First-principles data

| formula | space group | method | result |
|---|---|---|---|
| Li2CrCl4 | C2/m | HSE06 hybrid DFT | calculated least direct gap 3.35 eV |
| ScVSb | Pnma | r2SCAN meta-GGA | nearest neighbours (V–V) 2.68 Å; nearest neighbours (V–Sb) 2.77 Å; nearest neighbours (Sc–Sb) 2.92 Å |
| ZrFe3Zn9 | C2/m | r2SCAN meta-GGA | nearest neighbours (Fe–Zn) 2.48 Å; nearest neighbours (Zn–Zn) 2.50 Å; nearest neighbours (Zr–Zn) 2.93 Å |
| C6H6Cl2N2OPd | P21/c | r2SCAN+rVV10 | electrons per atom (filled shells, Pd 4d) 8.7; band centre from the valence band top (filled shells, Pd 4d) -1.90 eV; electrons per atom (filled shells, C 2p) 2.7; band centre from the valence band top (filled shells, C 2p) -5.23 eV; electrons per atom (filled shells, O 2p) 4.3; band centre from the valence band top (filled shells, O 2p) -5.39 eV |